{"formula": "titanium carbide", "sg": "Fm-3m", "case": "chlorine trapped by the titanium vacancy", "xc": "RPBE on rescaled r2SCAN geometries", "remark": "not checked against measurements; the lowest interstitial has a host atom off its site, which may take a high barrier to reach; the lone vacancy reconstructs, with host C displaced off the lattice sites", "log₁₀ c_v for 50% Cl trapping at 100 °C (c_v in vacancies per host atom)": -48.1, "log₁₀ c_v for 50% Cl trapping at 400 °C (c_v in vacancies per host atom)": -26.2, "log₁₀ c_v for 50% Cl trapping at 800 °C (c_v in vacancies per host atom)": -16.0}
{"formula": "Nb4N3", "sg": "I4/mmm", "case": "chlorine trapped by the niobium vacancy, energetically most favorable Nb site", "xc": "r2SCAN meta-GGA", "remark": "not checked against measurements", "log₁₀ c_v for 50% Cl trapping at 100 °C (c_v in vacancies per host atom)": -38.5, "log₁₀ c_v for 50% Cl trapping at 400 °C (c_v in vacancies per host atom)": -21.8, "log₁₀ c_v for 50% Cl trapping at 800 °C (c_v in vacancies per host atom)": -14.0}